{"formula": "amorphous Al2O3 with 7.2 OH per nm²", "case": "reaction OH* + triazole → C2H2N3* + H2O (triazole = 1,2,4-triazole), 1.11 nm² cell", "xc": "HSE06-D3(BJ)//r2SCAN+rVV10", "remark": "r2SCAN+rVV10 missed its lab check on barriers; a lower path may exist; includes a surface proton's move; one patch of a glass that a learned potential made; other bonds change too; the slab has a lower form", "energy barrier with respect to the adsorbed state [eV]": 1.05}